DFT results

## BaCu [No. 194], crystal structure from r2SCAN
GGA-PBEsol results
remark: without dispersion, so weakly bound layers or chains may lie too far apart
average Fermi velocity: 4.90 ×10⁵ m/s

## H2* + F* → HF* + H* on Mo(110) (10.7 F/nm² precoverage), in-plane cell area 1.12 nm²
r²SCAN+rVV10//rev-vdW-DF2 results
remark: the same calculation in rev-vdW-DF2 missed its lab check on clean surfaces' barriers; an adsorbed state may be short-lived; the layer has a lower arrangement that the search missed
reverse activation barrier from the separately adsorbed products: 0.69 eV

## Si4O5N2/Si(001), Si atom (bonded to 1 O at 1.61 Å, 1 N at 2.02 Å and 2 Si at 2.39 to 2.54 Å; 3.9 Å from the defect's centre; 0.5 Å into the amorphous Si4O5N2 from the interface) at a Si vacancy (charge 0; 1.8 Å into the Si from the interface) in a stack
r²SCAN ΔSCF on HSE06 geometries results
remark: atoms' shifts narrowly missed their lab check; one small model of the interface; atoms move off their sites; the frozen core made Si's shifts 12% too large in test molecules
XPS binding-energy shift of Si 2p from the same atom's defect-free value: 0.50 eV

## 3C-SiC [F-43m], Ga on Si's site
HSE results
remark: may be too deep; not converged with the cell's size; not checked against measurements
trap level Et − Ev (0/-): 0.41 eV
trap depth Ec − Et (0/-): 1.82 eV
measured: SiC (3C, F-43m): defect level above the valence band 0.344 eV (for Ga, 300 K, acceptor), defect level above the valence band 343 meV (single crystal, for Ga, acceptor, cubic site, photoluminescence)

## H2* + F* → HF* + H* step on the Si/Ti-terminated (0001) facet of Ti5Si3
r²SCAN+rVV10//rev-vdW-DF2 results
remark: not checked against measurements; run without spin, with rev-vdW-DF2's change with spin added; the program warned about an electronic state
reaction energy with each species adsorbed separately: 1.11 eV

## gas-phase reaction Al(NiPr2)3 → Al(NHiPr)(NiPr2)2 + propene
transition-state theory on ωB97M-V//PBE0-D3(BJ) results
remark: not checked against measurements
log10 k∞ (s⁻¹) at 200 °C: -17.1
log10 k∞ (s⁻¹) at 300 °C: -11.8
log10 k∞ (s⁻¹) at 400 °C: -8.1

## Ga2O3 with an amorphous structure, O atom (bonded to 3 Ga; 3.32 Å from the defect) at an O vacancy holding one H (charge +1; as H on metal; the missing O was bonded to 4 Ga; nearest metals Ga at 1.8 Å, Ga at 2.1 Å, Ga at 2.2 Å, Ga at 2.3 Å and Ga at 3.4 Å)
LAK on r²SCAN geometries results
remark: such values missed their lab check; a learned potential made the glass
¹⁷O C_Q: 5.09 MHz

## bare (110) face of RuAl, Hf atom (bonded to 3 N and C, and to Ru and Al of the surface) of intact adsorbed HfCp(NMe2)3, adsorbed at a surface density of 1.00 × 10¹⁴ per cm²
r²SCAN on r²SCAN+rVV10 geometries results
remark: partly dissociated, with a bond stretched by over 18%; at best metastable, as a reacted form is lower
ground-state partial charge on Hf from Bader analysis: 2.14 e
QTAIM charge of Hf in the presence of the core hole, including the hole's charge: 1.91 e
adsorbate Bader electron gain in the core-hole state (overstates charge transfer): 0.99

## decomposition of surface-bound SiFCH3 to CH3* and SiF* on Ru/Si-terminated CsCl-type RuSi (110)
r²SCAN+rVV10//rev-vdW-DF2 results
remark: the same calculation in rev-vdW-DF2 missed its lab check
energy barrier for the surface reaction from the adsorbed initial state: 1.21 eV

## RhSi [No. 62], (201) surface plane, outer planes as cut: RhSi/Rh/Si/Si at depths of 0.0/0.3/0.6/1.0 Å, axes: 5.6 × 3.1 × 6.4 Å
optB88-vdW//rev-vdW-DF2 results
remark: not checked against measurements
surface energy: 2.31 J/m^2

## hydrogen-passivated silicon (110) surface outside the reaction site, reaction SiHCl(g) → SiHCl* (addition to dangling bonds; the Si atom bridges the two sites) at two bonded surface atoms (bare Si and bare Si), A = 1.25 nm² per surface cell
RPBE//r²SCAN+rVV10 results
remark: not checked against measurements
ΔE_rxn from the separated reactants to the product: -2.21 eV

## wurtzite Al0.75Sc0.25N doped with 25% Ga on the cation sites, cell and ions relaxed to zero stress, single Al24Sc12Ga12N48 SQS cell
DFT-LDA results
ε⊥(0) relative to c at fixed strain: 9.83
κ33 (static, fixed strain): 12.45

## intermediate of the gas-phase silylation Rh(acac)(cod) + Si2H6 → Rh(SiH3)(cod) + SiH3OC(CH3)(CHC(CH3)(O)), singlet, whose only reacting bonds are the old Rh-O and the new Rh-Si; acac: acetylacetonate, cod: 1,5-cyclooctadiene
ωB97X-D3(BJ) results
Si–O distance (bond formed in the reaction): 2.72 Å
Mayer bond order for the silicon–oxygen bond established in the course of the reaction: 0.03

## reaction AlH2(iPr-amd)* → AlH2* + iPr-amd* on Cu(111), iPr-amd: N,N'-diisopropylacetamidinate
harmonic transition-state theory on r²SCAN+rVV10//rev-vdW-DF2 results
remark: the same calculation in rev-vdW-DF2 missed its lab check on barriers; only an estimate, as no saddle converged
200 °C forward rate constant, log10(k/s⁻¹): -8.0
300 °C forward rate constant, log10(k/s⁻¹): -4.8
400 °C forward rate constant, log10(k/s⁻¹): -2.4
log10 of the site-normalized backward rate constant in s⁻¹ at unit coverages, 300 °C: 6.6
log₁₀ of the surface reaction probability per collision from the gas phase at 300 °C: -3.2

## isolated neutral Si–Sb diatomic system, lowest state found, a positive value means Sb is the positive end of the dipole
scalar-relativistic r²SCAN results
dipole moment at R = 2.2 Å: -0.23 D

## gaseous i-C3F7⁺, singlet, cation of: heptafluoroisopropyl radical
ωB97X-D3(BJ) results
lowest Hirshfeld partial charge on any F atom: 0.00 e
maximum F partial atomic charge (Hirshfeld): 0.17 e
lowest Hirshfeld partial charge on any C atom: 0.26 e
maximum C partial atomic charge (Hirshfeld): 0.30 e

## gaseous CrO2Cl, name: chlorodioxochromium
B2GP-PLYP-D3(BJ)//ωB97X-D3(BJ) results
remark: not checked against measurements; the double hybrid and the other functionals disagree; spin-contaminated
vertical ionization energy: 7.22 eV
IP_ad: 7.13 eV
E(neutral) − E(anion) with both at the neutral equilibrium geometry: 4.50 eV
adiabatic electron affinity (EA_a): 4.98 eV

## amorphous InGaZnO4 of low density (5.24 g/cm³), Ga atom (neighbours O at 1.81, 1.82 and 1.85 Å; nearest metal Zn at 3.05 Å; 1.92 Å from the defect) at an O vacancy (charge +1; the missing O was bonded to 2 Ga and 2 Zn; nearest metals Ga at 1.7 Å, Ga at 1.9 Å, Zn at 2.5 Å, Zn at 3.3 Å and Zn at 3.7 Å)
LAK on r²SCAN geometries results
remark: not checked against measurements; a learned potential made the glass; the isotropic part lacks core polarization; this form is never the stable one in HSE06
isotropic average Tr(A)/3 of the ⁶⁹Ga hyperfine tensor: 538 MHz
smallest-magnitude ⁶⁹Ga A-tensor principal value: 495 MHz
gallium-69 principal hyperfine parameter A of intermediate magnitude: 498 MHz
gallium-69 principal hyperfine parameter A of largest magnitude: 620 MHz

## silanol-terminated SiO2 (α-cristobalite, (101) face) with 4.9 single ≡Si–OH sites per nm², surface O atom (bonded to Si, and to Si of the adsorbate; 0.4 Å below the adsorbate-free surface's top heavy atom) beside the adsorbed product of the step O-H* + SiPh(OMe)3 → O-SiPh(OMe)2* + MeOH, adsorbed at a surface density of 0.61 × 10¹⁴ per cm²
r²SCAN on r²SCAN+rVV10 geometries results
remark: the product may have lower forms
ground-state partial charge on O from Bader analysis: -1.63 e
QTAIM charge of O in the presence of the core hole, including the hole's charge: -0.91 e

## a-Si3N4 with an areal density of 4.3 per nm² for NH2 and 4.3 per nm² for NH, bis(ethylcyclopentadienyl)ruthenium adsorbed on a full inhibitor layer of trichloro(propyl)silane (bound by Si(nPr)Cl3 + H* → SiC3H7Cl2* + HCl; 2.6 per nm²), less one molecule per cell,, A = 1.16 nm² per cell
ωB97M-V//r²SCAN+rVV10 results
remark: not checked against measurements; one patch of a glass that a learned potential made; the slab has a lower form
molecular ΔE_ads (negative for binding): -0.89 eV

## gas-phase dissociation GaCl3(NCMe)⁻ (in loosely held pieces) → GaCl2(NCMe) + Cl⁻, NCMe: acetonitrile
ωB97M-V//ωB97X-D3(BJ) results
remark: not checked against measurements
ΔE_diss(0 K): 2.38 eV

## a single Cu adatom on one layer of pseudomorphic Ta on W(110)
r²SCAN+rVV10 results
remark: the added element's arrangement is assumed
closest Ta separation at the energetically most favourable adsorption site: 2.55 Å
adsorption height at the most stable site, measured from the clean surface's topmost atom: 1.96 Å
net Bader charge at the lowest-energy adsorption site: -0.41 e
unsigned Hirshfeld spin moment of the adatom in its ground-state adsorption site: 0.00 μ_B

## amorphous HfO2 surface with an OH density of 6.7 nm⁻², reaction O-H* + HfCp(NMe2)3 → O-Hf(C5H5)(NMe2)2* + HNMe2 (HfCp(NMe2)3 = (cyclopentadienyl)tris(dimethylamido)hafnium) at a full inhibitor layer of acetic acid (bound by AcOH + OH* → C2H3O2* + H2O; 6.7 per nm²), less one molecule per cell,, A = 1.19 nm² per cell
ωB97M-V//r²SCAN+rVV10 results
remark: not checked against measurements; a surface atom is drawn up, over an unknown barrier; from a constrained structure, not a true saddle; one patch of a glass that a learned potential made; the top may be a constrained point on the way into the layer
apparent activation energy relative to the separated reactants: 1.65 eV
inhibitor-induced shift in transition-state energy (inhibited minus uninhibited surface, each at its best site): 3.46 eV

## reaction cyclo[CH2CH2CHCHCH]* → CpH* + H* on Al-terminated γ-TiAl(110)
RPBE//rev-vdW-DF2 results
energy barrier for the surface reaction from the adsorbed initial state: 1.08 eV